Formula; Space group; Method; Result
Sc6PtCu2; Immm, No. 71; DFT-r2SCAN; volume 20 Å³ per atom
YZrGa; P4/nmm, No. 129; DFT-r2SCAN; "interband ε2 (0.5 eV) 49; interband ε2 (0.75 eV) 31; interband ε2 (1 eV) 24; interband ε2 (1.25 eV) 27; interband ε2 (1.5 eV) 28; interband ε2 (2 eV) 14"
Ti10Si7; P-31m, No. 162; DFT-r2SCAN; "electrons per atom (filled shells, Ti 3d) 3.0; band centre from the Fermi level (filled shells, Ti 3d) -1.64 eV; electrons per atom (filled shells, Si 3p) 3.1; band centre from the Fermi level (filled shells, Si 3p) -2.97 eV"
NaPbBrF2; P4mm, No. 99; DFT-r2SCAN; "energy above hull 11 meV/atom; cohesive energy 3.68 eV/atom; density 5.12 g/cm³; formation energy with spin-orbit coupling -2.214 eV/atom"